ωB97X-D3(BJ) gives gaseous GaO(OH)⁺ (doublet, cation of: hydroxooxogallium) a harmonic wavenumber of normal mode 1 of 6 in order of increasing frequency of 172 cm^-1, a harmonic wavenumber of normal mode 2 of 6 in order of increasing frequency of 180 cm^-1, a harmonic wavenumber of normal mode 3 of 6 in order of increasing frequency of 701 cm^-1, a harmonic wavenumber of normal mode 4 of 6 in order of increasing frequency of 792 cm^-1, a harmonic wavenumber of normal mode 5 of 6 in order of increasing frequency of 917 cm^-1 and a harmonic wavenumber of normal mode 6 of 6 in order of increasing frequency of 3807 cm^-1.

rev-vdW-DF2 gives HI(a) + F(a) → HF(a) + I(a) on Mo(110) a d_TS(I-H), breaking bond of 1.73 Å, a H···F distance in the TS geometry (bond making) of 1.57 Å, a ν‡ (magnitude of the imaginary frequency, fixed slab) of 376 cm^-1, a Bader charge on the adsorbate in the transition state (net) of -0.66 e and a zero-point energy correction to the forward activation energy of -0.01 eV.